First-principles data

| Formula | Case | Method | Remark | Result |
|---|---|---|---|---|
| a free-standing (011) film of 4 cation layers cut from polar orthorhombic (Pca21) HfO2 | polar axis c, with 1 × (F⁻ added on the positive face and O replaced by F on the negative face) per 37 Å² cell | PBEsol on r2SCAN+rVV10 geometries | not checked against measurements | specific surface energy (mean of both faces, relative to the crystal and free HF and H2O at 0 K) 0.86 J/m^2; energy above the monoclinic bulk (space group P21/c), with HF and H₂O referenced to the free molecules at 0 K 558.6 meV per cation; ΔE_bulk of the parent phase relative to the m-phase (P21/c) 60.0 meV per cation; reaction energy ΔEr of the bare film with HF, releasing H₂O, per pair of charges placed on the faces (negative if exothermic) -4.109 eV; E_vac at the face with positive polarisation charge referenced to E_vac at the face with negative polarisation charge 1.77 eV |
| free-standing Hf₀.₅Zr₀.₅O₂ slab (parent phase: monoclinic P21/c, orientation: (011), cation layers: 8) | Hf/Zr alternating plane by plane, after adsorption of 5 H₂O per side per 38 Å² cell | LDA on r2SCAN+rVV10 geometries | the same calculation in r2SCAN+rVV10 missed its lab check | specific surface energy (mean of both faces, relative to the crystal and free H2O at 0 K) -1.46 J/m^2; reaction energy per H₂O taken up by the bare film (negative if exothermic) -1.511 eV |
| unsupported (100) nanosheet comprising 8 cationic layers of t-ZrO₂ (P42/nmc) | orientation given for a 3.6 × 3.6 × 5.2 Å bulk cell, each surface carrying 1 adsorbed NH₃ per 37 Å² | one-shot HSE06 on r2SCAN+rVV10 orbitals and geometries | not checked against measurements; it may have no barrier to the lower form; only metastable | specific surface energy (mean of both faces, relative to the crystal and free NH3 at 0 K) 0.96 J/m^2; excess energy over the bulk monoclinic (P21/c) polymorph and free NH₃ molecules at 0 K 377.4 meV per cation |